First-principles data

* Tl5SbS4Cl2 [Amm2]: r2SCAN+rVV10 density of states effective mass for electrons 0.64 m_e, 300 K effective density of conduction-band states N_C 1.3e+19 cm⁻³, ΔE to next CB 0.99 eV, effective mass of a hole (m*_h) 0.58 m_e, density of states effective mass of holes 0.72 m_e, valence band effective density of states N_v at 300 K 1.5e+19 cm⁻³
* Cm2Ti2O5S2 [I4/mmm, tetragonal]: r2SCAN shifted to the HSE06 gap refractive index in the long-wavelength limit 2.47, ε_inf 6.09, refractive index n (λ = 589 nm) 2.62, birefringence Δn at long wavelengths 0.004, birefringence at a wavelength of 589 nm 0.012, photon energy at which the direct absorption coefficient reaches 1 μm⁻¹ 2.75 eV
* MgNi5B2 [Immm, orthorhombic]: DFT-r2SCAN absolute value of the nuclear quadrupole coupling constant of boron 0.487 MHz, max. NQR freq. (B) 0.267 MHz
* Ta4SnB3 [P6_3/mmc, hexagonal]: DFT-r2SCAN shortest Ta–B distance 2.23 Å, shortest Ta–Sn distance 2.95 Å
* SrSnSe2F [P4/nmm]: DFT-r2SCAN (remark: metallic, and in good metals electrons carry most of the heat) K/G 1.94, longitudinal sound velocity 3.57 km s⁻¹, shear sound velocity 1.97 km s⁻¹, mean sound speed 2.20 km s⁻¹, Debye temperature θ_D 226 K, lower limit of lattice thermal conductivity 0.50 W m⁻¹ K⁻¹
* Y2Zr3Rh2 [C2/m, monoclinic]: DFT-r2SCAN average volume per atom 23 Å³ per atom
* RaRe2O8 [P-3m1, trigonal]: r2SCAN+rVV10 density of states effective mass for electrons 2.7 m_e, 300 K effective density of conduction-band states N_C 1.1e+20 cm⁻³, ΔE to next CB 0.00 eV, effective mass of a hole (m*_h) 5.7 m_e, density of states effective mass of holes 20 m_e, valence band effective density of states N_v at 300 K 2.2e+21 cm⁻³
* Pd2GaTe3 [P-3m1, trigonal]: r2SCAN+rVV10 reflectivity at 450 nm 62 %, reflectivity at 550 nm 68 %, reflectivity at 633 nm 69 %, reflectivity at 650 nm 69 %
* ZnBrF [P21/c]: r2SCAN+rVV10 in-plane electron effective mass 0.42 m_e, density of states effective mass for electrons 0.41 m_e, 300 K effective density of conduction-band states N_C 6.6e+18 cm⁻³, ΔE to next CB 2.00 eV, effective mass of a hole (m*_h) 4.3 m_e, m_h* (∥ layers) 3.9 m_e
* Y6InP2Se3 [C2/m, monoclinic]: DFT-r2SCAN ⟨V_Bader⟩(Y) 16.1 Å³, ⟨V_Bader⟩(In) 37.9 Å³, ⟨V_Bader⟩(P) 31.6 Å³, ⟨V_Bader⟩(Se) 32.8 Å³
* Sc3Zn [P63/mmc]: DFT-r2SCAN absolute value of the nuclear quadrupole coupling constant of zinc 0.256 MHz, max. NQR freq. (Zn) 0.068 MHz
* Sc4Se5S [C2/m, monoclinic]: DFT-r2SCAN Sc 3d orbital occupancy per atom 1.6, Se 4p orbital occupancy per atom 4.7, occupied Se 4p band center relative to the Fermi level -2.30 eV, S 3p orbital occupancy per atom 4.9, occupied S 3p band center relative to the Fermi level -4.09 eV